Computed values

1. Gd3O4 [P-3m1]: r2SCAN (remark: the magnetic order is undecided) largest atomic moment 7.61 μB, magnetisation 0.15 T, size of the spin polarisation at Fermi level 0.00 %, lead of parallel spins over the best other order -6 meV per magnetic atom
2. TlMg<sub>2</sub>OsO<sub>6</sub> [R-3]: HSE06 largest atomic moment 1.38 μB, magnetisation 0.00 T, lead of parallel spins over the best other order -42 meV per magnetic atom